First-principles data

When Rh_Mg in periclase (magnesium oxide) (charge 0, spin 1/2, about D4h symmetry, nucleus: Mg with 6 O at 2.09 to 2.13 Å, 2.98 Å from the atom with the most spin, mean of 8 alike) is calculated with r²SCAN on HSE06 geometries, the magnesium-25 quadrupole coupling constant eQV_zz/h is 1.87 MHz and the Voronoi spin population of the atom is -0.001 electrons.

When a nearest-neighbor Mg_Al–Be_Al pair in wurtzite aluminum nitride (charge 0, spin 1, about C1 symmetry, nucleus: Mg with 4 N at 1.99 to 2.21 Å, part of the defect, 3.8 Å from the atom with the most spin) is calculated with HSE06, the magnesium-25 quadrupole coupling constant eQV_zz/h is 18.5 MHz, the nuclear quadrupole coupling asymmetry η is 0.23, the Voronoi spin population of the atom is 0.034 electrons, the PAW-sphere s spin population of the atom is -0.002 electrons, the p-orbital spin population in the atom's PAW sphere is 0.009 electrons and the d-projected spin magnetization within the atom's PAW sphere is 0.005 electrons.

When a nearest-neighbor V_O–Mg_Hf pair in HfZrO4 (HZO) (Pc) (polar orthorhombic phase, Hf and Zr in alternate (001) planes, charge +1, spin 1/2, on the O site with 2 Hf and 1 Zr at a mean 2.11 Å, about C1 symmetry, nucleus: Mg with 6 O at 2.06 to 2.31 Å, part of the defect, 2.21 Å from the atom with the most spin) is calculated with PBEsol on HSE06 geometries (remark: this charge is never the stable one), the magnesium-25 quadrupole coupling constant eQV_zz/h is -8.36 MHz and the Voronoi spin population of the atom is -0.003 electrons.

When a nearest-neighbor H_i–Mg_B pair in h-boron nitride (at the measured lattice, charge -1, spin 1/2, about Cs symmetry, nucleus: Mg with 4 N at 1.95 to 2.25 Å and 1 H at 2.07 Å, part of the defect, 2.36 Å from the atom with the most spin) is calculated with PBEsol on HSE06 geometries (remark: this charge is never the stable one), the magnesium-25 quadrupole coupling constant eQV_zz/h is 15.8 MHz and the Voronoi spin population of the atom is 0.166 electrons.

When a nearest-neighbor Mg_Si–Cl_C pair in 4H-silicon carbide (4H polytype, charge 0, spin 1/2, on the hexagonal site of C and the quasi-cubic site of Si, about C1 symmetry, nucleus: Mg with 3 C at 2.02 to 2.03 Å and 1 Cl at 2.32 Å, part of the defect, 3.87 Å from the atom with the most spin) is calculated with r²SCAN on HSE06 geometries, the magnesium-25 quadrupole coupling constant eQV_zz/h is 28.3 MHz and the Voronoi spin population of the atom is 0.001 electrons.